First-principles data

1. RhCl(PF3)2* + Zn* → Rh(PF3)2* + ZnCl* over Rh(111) at an Zn precoverage of 15.9 per nm², supercell area of 1.57 nm²: rev-vdW-DF2 (remark: this method missed its lab check on clean surfaces' barriers; it may split as it lands; the barrier may be too low, as DFT didn't follow the whole path; no saddle, as the path falls straight to the products; the top lies below the separated reactants or products) forward barrier on the proposed reaction coordinate, measured from the reactants adsorbed apart from each other -0.15 eV
2. reaction CpZrCl3* + AlCl2* → CpZrCl2* + AlCl3* on the Al-terminated ZrAl3(110) surface (D0_23 structure): RPBE//rev-vdW-DF2 (remark: no saddle was found on the path) forward barrier on the proposed reaction coordinate, measured from the reactants adsorbed apart from each other 0.25 eV